[DFT (r2SCAN)] Zr2NiZn3 (space group P63/mmc): magnetization M = 0.33 μB/atom
[DFT (r2SCAN)] CrRh6Ir (space group P4/mmm, tetragonal): magnetization M = 0.00 μB/atom
[DFT (r2SCAN)] Fe3Pt12Ga (space group P4/mmm): magnetization M = 0.00 μB/atom
[r2SCAN+U] CsNp(SO4)2 (space group P21/c, monoclinic): magnetization M = 0.33 μB/atom
[DFT (r2SCAN)] Ti5Cu (space group P-62m, hexagonal): magnetization M = 0.21 μB/atom
[DFT (r2SCAN)] Ca2ScPuN4 (space group P2/m): magnetization M = 0.00 μB/atom
[DFT (r2SCAN)] Fe6AlSi5 (space group Immm, orthorhombic): magnetization M = 0.00 μB/atom
[r2SCAN+U] Gd5V2O12 (space group C2): magnetization M = 0.42 μB/atom
[DFT (r2SCAN)] L21 Ni2MnGe: magnetization M = 1.08 μB/atom
[DFT (r2SCAN)] ordered Hf0.5Ti0.5Zn2 (space group Pmmm, orthorhombic): magnetization M = 0.00 μB/atom
[r2SCAN+U] Mg14MnVO16 (space group Pmmm, orthorhombic): magnetization M = 0.00 μB/atom
[DFT (r2SCAN)] Fe5IrSi2 (space group P-4m2): magnetization M = 1.46 μB/atom